DFT results

[HSE06 on r2SCAN geometries] AlN in P63mc, ordered alloy with Y on 1 of 6 Al sites, wurtzite structure, neutral Al5YN6 cell of symmetry P31m, in tension along [0001], other stresses relaxed (remark: not checked against measurements; earlier instabilities weren't tested): estimated ideal tensile strength σ_ideal at the r2SCAN peak-stress strain = 32.8 GPa
[RPBE] the Σ11 (113)[1-10] symmetric tilt grain boundary in fcc Cu, pulled along its normal at 0 K with the lateral lattice held, 22-site bicrystal 2.5 Å across at its narrowest with boundaries 12 Å apart, 450 eV cutoff (remark: not checked against measurements; usually a few % past an instability): theoretical strength σ_th (maximum normal stress in tension) = 17.0 GPa
[RPBE] cubic NbN (niobium nitride) in Fm-3m, stretched along [100], otherwise unconstrained (remark: the same calculation in r2SCAN missed its lab check; in r2SCAN the structure is unstable, or nearly so, even before it's strained; earlier instabilities weren't tested): ideal strength in tension (first peak of the true stress vs. strain curve) = 25.3 GPa
[r²SCAN] cubic Al (aluminum) in Fm-3m, stretched along [111], otherwise unconstrained (remark: this method missed its lab check; in r2SCAN an instability sets in before the peak): ideal strength in tension (first peak of the true stress vs. strain curve) = 12.4 GPa, ratio of theoretical strength to Young's modulus (σ_th/E) = 0.100
[HSE06 on r2SCAN geometries] cubic GaAs (gallium arsenide) in F-43m, [111] tensile test at a constant confining pressure of 4 GPa, other stresses relaxed, stress and strain measured from the hydrostatically compressed state (remark: not checked against measurements): estimated ideal tensile strength σ_ideal at the r2SCAN peak-stress strain = 17.8 GPa
[r²SCAN] Σ5 (310)[001] symmetric tilt grain boundary in bcc Mo, elongated perpendicular to the interface at 0 K, in-plane lattice constrained, 52-site bicrystal, least width 5.2 Å, interfaces separated by 13 Å, 450 eV cutoff (remark: not checked against measurements; usually a few % past an instability): theoretical strength σ_th (maximum normal stress in tension) = 30.9 GPa
[PBEsol] Si in Fd-3m, ordered alloy with B on 1 of 8 Si sites, neutral Si7B cell of symmetry P-43m, in tension along [111], other stresses relaxed (remark: not checked against measurements; earlier instabilities weren't tested): ideal strength in tension (first peak of the true stress vs. strain curve) = 23.2 GPa, engineering strain at the peak of the tensile stress–strain curve = 19.2 %, relative change in theoretical tensile strength σ_th vs. the pure host = 14.5 %
[HSE06 on r2SCAN geometries] GaN (gallium nitride) in P6_3mc, ordered alloy with Si substituting for 1 of 8 N atoms, wurtzite-type, uncharged Ga8N7Si cell in space group P3m1, [0001] tensile loading with all other stresses relaxed to zero (remark: not checked against measurements; earlier instabilities weren't tested): estimated ideal tensile strength σ_ideal at the r2SCAN peak-stress strain = 22.4 GPa